Computed values

LDA+U gives a sheet of CdZnCl4 a CBM depth below vacuum of 3.78 eV.
DFT (r2SCAN) gives a 2D form of GaCl₃ (same cell size and shape as ScCl₃) a CBM depth below vacuum of 4.38 eV.
PBE+SOC gives a 2D form of AsSbSTe₂ (in-plane strain: -1%, biaxial) a CBM depth below vacuum of 4.19 eV.
hybrid DFT (HSE06) predicts that a 2D form of HfSeTe (remark: doubtful) has a CBM depth below vacuum of 5.01 eV.
DFT-PBEsol predicts that a 2D form of CAsH₆F (remark: doubtful) has a CBM depth below vacuum of 2.56 eV.
PBE+D3 predicts that a sheet of Bi2Te2Se has a CBM depth below vacuum of 4.45 eV.
PBE+D3(BJ) gives a 2D form of Bi₂STe₂ (remark: doubtful) a CBM depth below vacuum of 5.00 eV.
DFT (LDA) gives a 2D form of GaTe a CBM depth below vacuum of 3.58 eV.
r²SCAN+D4 predicts that a 2D form of In₂SeS (remark: doubtful) has a CBM depth below vacuum of 4.26 eV.
DFT-PBE predicts that a sheet of GeSSe (remark: doubtful) has a CBM depth below vacuum of 6.14 eV.
PBE0@PBE predicts that a 2D form of PtSn₂ZrSe₈ has a CBM depth below vacuum of 4.97 eV.
DFT-PBEsol predicts that a 2D form of GeSe (in-plane strain: -1%, biaxial) has a CBM depth below vacuum of 3.40 eV.